DFT results

r2SCAN shifted to the HSE06 gap run on BaSn4(PO4)6 in R-3 finished: direct absorption edge (α = 1 μm⁻¹) = 6.52 eV, theoretical absorption edge offset above Eg = 0.79 eV, direct absorption edge (α = 10 μm⁻¹) = 7.02 eV, α_dir(589 nm) = 0.00 per μm, ideal solar cell efficiency for a 0.5 μm thick absorber with direct absorption only = 0.0 %
r2SCAN meta-GGA run on Nb12RhAu3 in Pmmm finished: unscreened intraband plasma energy = 2.68 eV, smallest principal Drude plasma energy ħω_p = 2.58 eV, ħω of the lowest plasmon = 15.40 eV, −ε′/ε″ (633 nm) = 0.21, solar energy absorption of an opaque layer = 32 %, VLT (10 nm film) = 12 %
r2SCAN+U run on MgZnNiTi3O9 in P3 finished: Curie transition temperature = 2.9 K, magnetic transition temperature from mean-field theory (MFT) = 4.5 K, θCW = 0.76 K, bandwidth of the spin-wave dispersion = 1.6 meV
r2SCAN+rVV10 run on double perovskite Cs2NaYbCl6 finished: average Bader volume per Cs atom = 37.9 Å^3, average Bader volume per Na atom = 8.6 Å^3, average Bader volume per Yb atom = 13.4 Å^3, average Bader volume per Cl atom = 32.9 Å^3